Calculated properties

Task: estimate the r²SCAN result for Pt5SiSb (P4/mmm).
Answer: calculated density 16.55 g/cm3, cohesive energy 5.53 eV atom⁻¹ and electronic DOS g(E<sub>F</sub>) 0.43 per eV per atom

Task: estimate the r²SCAN+rVV10 result for NaLiS (P63/mmc).
Answer: low-frequency dielectric constant 18.5

Task: estimate the r²SCAN+rVV10 result for orthorhombic InS (Pnnm).
Answer: formation enthalpy -0.71 eV atom⁻¹
Experiment gives it a formation enthalpy of -138 kJ/mol, or -0.715 eV/atom.

Q: What does r²SCAN give for KSnF<sub>3</sub> (potassium trifluorostannate(II)) (P-1) (remark: without LO-TO splitting)?
A: The highest-frequency Γ mode without LO–TO splitting is 497 1/cm.